First-principles data

At the r²SCAN+rVV10 level, Ca2Pb(TeO3)3 (space group P2_1/c) shows an orientation-averaged dn/dp of 34.23 10⁻³ per GPa, a max. stress optical coefficient (SOC) of 18.09 per TPa, a maximum acousto-optic figure of merit M2 for longitudinal waves of 70.4 10⁻¹⁵ s³/kg and a maximum n⁷p²/(ρv) for Brillouin scattering of 833.5 10⁻⁹ m² s/kg.

At the r²SCAN+rVV10 level, caesium silver antimony bromide (Cs2AgSbBr6) (space group P-3m1) shows an orientation-averaged dn/dp of 58.83 10⁻³ per GPa, a max. stress optical coefficient (SOC) of 19.24 per TPa, a maximum acousto-optic figure of merit M2 for longitudinal waves of 133 10⁻¹⁵ s³/kg and a maximum n⁷p²/(ρv) for Brillouin scattering of 1008.2 10⁻⁹ m² s/kg.

At the r²SCAN+rVV10 level, CaHgOBr2 (space group P2_1/m) shows an orientation-averaged dn/dp of 22.85 10⁻³ per GPa, a max. stress optical coefficient (SOC) of 39 per TPa, a maximum acousto-optic figure of merit M2 for longitudinal waves of 34.91 10⁻¹⁵ s³/kg and a maximum n⁷p²/(ρv) for Brillouin scattering of 746.9 10⁻⁹ m² s/kg.

At the r²SCAN+rVV10 level, Na2LiGa3I12 (space group I-4) shows an orientation-averaged dn/dp of 111.83 10⁻³ per GPa, a maximum acousto-optic figure of merit M2 for longitudinal waves of 292.5 10⁻¹⁵ s³/kg and a maximum n⁷p²/(ρv) for Brillouin scattering of 1325.2 10⁻⁹ m² s/kg.